Calculated properties

Formula & Method & Density [g/cc] & Formation energy ΔE$_{cp}$ relative to the most competing phases [meV/atom] \\
\hline
inverse trirutile Cr$_{2}$TeO$_{6}$ & r2SCAN+U & 5.79 & -124 \\